Calculated properties

With LAK with a full core hole on r2SCAN geometries, we obtain for an O atom (neighbours Ga at 1.87 Å (which has 4 O), Ga at 1.87 Å (4 O), Ga at 2.07 Å (3 O); 3.14 Å from the defect) at an O vacancy (charge 0; the missing O was bonded to 3 Ga; nearest metals Ga at 1.4 Å, Ga at 1.5 Å, Ga at 2.8 Å, Ga at 3.4 Å and Ga at 3.6 Å) in amorphous Ga-Zn mixed oxide with a molar Ga-to-Zn ratio of 2:1 (1 eV line broadening, absolute energy scale set by the measured peak of ZnO) (remark: not checked against measurements; a learned potential made the glass; includes a lasting rearrangement of the glass) a σ_abs at the only O K-edge peak of 1.29 Mb.

Calculations on Ag substituting for Al at the Σ5 (310)[001] symmetric tilt grain boundary in L12 Al3Sc (substituting on the most compressed Al site, one solute atom per 1.06 nm²) with DFT-r2SCAN (remark: not checked against measurements) yield an energy of the segregated solute minus that of the solute on a substitutional site in bulk Al3Sc of -0.12 eV.

Calculations on gaseous CaCl2 (name: calcium dichloride) with binary-encounter-Bethe (BEB) theory on Hartree-Fock orbitals with an ωB97M-V threshold (remark: this method missed its lab check) yield a peak electron-impact TICS of 10.2 Å².

Calculations on the zinc–tellurium complex (Zn_Si–Te_Si) in Si (silicon) (charge +1, spin 1/2, about Cs symmetry, nucleus: Zn with 3 Si at 2.32 to 2.39 Å and 1 Te at 2.69 Å, part of the defect, 2.39 Å from the atom with the most spin) with PBEsol on HSE06 geometries (remark: probably depends on the cell's size) yield an atomic spin population (Voronoi partitioning) of 0.071 electrons.

Calculations on Zn3 cluster on Ir(111) (best structure from the search, no reaction with the substrate) with DFT-PBEsol (remark: the same calculation in r2SCAN+rVV10 missed its lab check) yield an energy gain per atom on clustering of isolated adatoms (positive if clustering is favourable) of 0.11 eV, a binding energy of one atom to the rest of the adsorbed cluster, relative to an isolated adatom (positive if bound) of 0.31 eV, an energy per atom relative to the bulk metal of -0.47 eV and a cohesive energy per atom of the adsorbed cluster, including its bonding to the surface, vs. free atoms (positive = bound) of 2.05 eV.

With HSE06 on r2SCAN+rVV10 geometries, we obtain for a bilayer of GaSe-type Ga2SSe (Se-Ga-Ga-S from the bottom) on GaSe in AbbA CbbC stacking (sites labeled bottom to top, uppercase for anions and lowercase for cations, strained to the same lattice parameter) (remark: not checked against measurements) a computed E_gap of 2.6 eV.

Calculations on 8-formula-unit perovskite BaTiO3 supercell with 1 La_Ba and 1 K_Ba (T = 0 K, single domain, strain fixed at the zero-stress geometry, most favorable configuration found, SG Cm, pseudocubic a ≤ b ≤ c) with DFT-PBEsol (remark: the same calculation in r2SCAN+rVV10 missed its lab check; seems to include a switch that may be irreversible; the cell is polar, so this may be a frozen ferroelectric's response) yield a relative permittivity ε_r in the b direction from the D–E chord between ±1 MV/cm of 280, an electric-field-induced polarisation at 1 MV/cm along the stiffer of +b and −b of 6.10 μC/cm², an energy storage density at 1 MV/cm along b, in the stiffer direction of 2.79 J/cm³, a b-axis polarization induced by a 1 MV/cm field of the softer polarity of 43.22 μC/cm² and a charged energy density for a b-axis field of 1 MV/cm with the dielectrically softer polarity of 4.85 J/cm³.

Calculations on a Zn atom (with a share of the trapped electrons; neighbours O at 1.97 and 2.03 Å; nearest metal Zn at 2.47 Å; 1.23 Å from the defect) at an O vacancy with one H 2.7 Å away (charge -1; as H on metal; the missing O was bonded to 1 In and 2 Zn; the metals nearest to the vacant site are Zn at 1.2 Å, Zn at 1.8 Å, In at 2.3 Å, Ga at 2.9 Å and Ga at 2.9 Å) in glassy InGaZnO4 with HSE06 on r2SCAN geometries (remark: such values missed their lab check; a learned potential made the glass; metals trap two of the electrons, and in HSE06 such forms are almost never as stable as charge +1) yield an electric quadrupole interaction constant C_Q(⁶⁷Zn) of 41.3 MHz and an EFG asymmetry parameter η of 0.16.

Calculations on Si on Hf's site next to a vacancy of O in HfZrO4 (Pc) (polar orthorhombic phase, Hf and Zr in alternate (001) planes, charge +1, spin 1/2, on the O site with 2 Hf and 2 Zr at a mean 2.19 Å, about C1 symmetry, nucleus: Zr with 6 O at 2.06 to 2.27 Å, 3.4 Å from the atom with the most spin) with DFT-HSE06 (remark: hardly checked against measurements for such a metal; this charge is never the stable one; the orbital term is left out, and may be large; the isotropic part lacks core polarization) yield an anisotropic component (A∥ − A_iso)/2 of the ⁹¹Zr hyperfine tensor of -8.69 MHz.

Calculations on thermal ALD of Pt on Pt(111) using Pt(CH3)2(CO)2 and (CH3)2NNH2 (doses: 10 Pa for 2 s then 100 Pa for 10 s, with 5 s purges) with a mean-field microkinetic model on r2SCAN+rVV10//rev-vdW-DF2 (worse than guessing on published processes) (remark: this model missed its lab check; the model has no sink for the precursor's carbon, so any that stays limits growth; saturation is unsure, as dense layers rebuild the surface; no growth of Pt, with solid C favoured; that may be false, as this functional puts deposition too far uphill) yield a net Pt deposition per ALD cycle at 100 °C of 0.00 atoms/nm² and a net Pt deposition per ALD cycle at 200 °C of 0.00 atoms/nm².

With rev-vdW-DF2, we obtain for CH3O adsorbed on Mo(110) with an I precoverage of 5.3 nm⁻² (cell cross-section 1.12 nm^2) (remark: the layer rearranges into a higher form than its reference, and a lower one may exist) a q_Bader(ads) of -0.62 e, an adsorbate-induced work function change of -0.23 eV and an ω_max of the adsorbate (harmonic) of 3013 cm⁻¹.

With PBEsol on r2SCAN geometries, we obtain for Y migration by the vacancy mechanism in PtAl2 (Fm-3m) (on Al's site, paired with a vacancy of Al, rich limits set by the pure elements or spontaneous vacancies, ignoring other compounds) (remark: the same calculation in r2SCAN missed its lab check; may not be converged with the cell's size; diffusion in real samples may be far faster) a diffusion activation energy at the equilibrium vacancy concentration under Pt-rich conditions of 1.58 eV and a diffusion activation energy at the equilibrium vacancy concentration under Al-rich conditions of 2.88 eV.